[HSE] Sn2Si5CGe6 (P1), neutral Si interstitial, 28-atom cell, from the pure elements (remark: doubtful: it includes the strain energy of another functional's geometry): energy of formation = 0.58 eV
[r²SCAN] (100) V8W surface (I4/mmm), 8.9 Å thick: workfunction = 3.74 eV
[HSE] CrAsS4 (C2/m): largest on-site spin moment = 3.001 Bohr magnetons
[vdW-DF-cx] (11-20) BaPdNiGa surface (R3m), 4.3 Å thick: workfunction = 3.48 eV
[HSE] (001) Au2GeSb surface (Pmmn), 14.8 Å thick (remark: doubtful): density of electronic states g(E) within roughly 0.2 eV on either side of the Fermi level = 0.332 states/eV per atom
[BEEF-vdW] (110) Heusler ZrNi2Ga surface, 4.3 Å thick: workfunction = 4.01 eV
[MS1] Sr3Mg2 (P4/mbm), La_Sr center (14-fold site), 1 in every 24 substituted (remark: doubtful: it includes the strain energy of another functional's geometry): energy of substitution = 0.52 eV
[r²SCAN] Ti3Au3Zn3Al2Ga (P-1): polycrystalline shear wave velocity = 2.602 km s⁻¹, Θ_D (elastic) = 346.1 K
[LDA] ordered Ta0.25Nb0.75Ni (I4mm) (remark: doubtful: it includes the strain energy of another functional's geometry): heat of formation = -0.16 eV/atom
[HSE06+D3] aluminium trichloride (AlCl3) (R-3), 2D sheet, 1 ML: nearest-neighbor distance averaged over all atoms = 2.321 angstrom, vertical distance between the top and bottom atoms = 2.650 angstrom, unit-cell parameter a = 5.952 angstrom
[GGA-PBEsol] YAl (Pm-3m), neutral Al-on-Y antisite, 32-atom cell, Al-rich: energy of formation = 0.17 eV
[r2SCAN+rVV10] ordered Sn0.5Ge0.5Te (Pmc21): heat of formation = -0.13 eV/atom